Calculated properties

According to DFT (PBE), PbInPd6 (space group P4/mmm, No. 123) has an energy of mixing from Pd3In and Pd3Pb in the Pm-3m structure of 5.647 meV/atom.